| Crystal | Symmetry | System | Theory | Remark | EA [eV] | expt. |
|---|---|---|---|---|---|---|
| CaGaGeH(11-20) slab | P3m1 | film 4.2 angstroms in thickness | LDA | - | 3.61 | - |
| ordered ZnS<sub>0.5</sub>Se<sub>0.5</sub>(11-20) slab | R3m | film 3.9 angstroms in thickness | HSEsol | - | 2.94 | - |
| Mg₃SSeTe | No. 156 | (112̄0) facet, film 8.6 angstroms in thickness | PBE0@PBE | - | 2.84 | - |
| wurtzite InP(10-10) slab | P6<sub>3</sub>mc | film 10.8 angstroms in thickness | PBE | - | 4.35 | InP (F-43m): electron affinity = 4.4 eV (approximate value) |
| antifluorite Mg<sub>2</sub>Pb(111) slab | - | film 12.0 angstroms in thickness | r2SCAN | - | 3.16 | - |
| monoclinic Li<sub>2</sub>ZrO<sub>3</sub>(010) slab | - | film 9.1 angstroms in thickness | PBE | - | 2.40 | - |
| Mo<sub>2</sub>WS<sub>3</sub>Te<sub>3</sub> | - | two-dimensional (2D) nanosheet | PBEsol | doubtful | 4.84 | - |
| 2H-SnS2 | P-3m1 | sheet, 5 layers | LDA | - | 5.55 | SnS2 (P-3m1): electron affinity = 4.2 eV |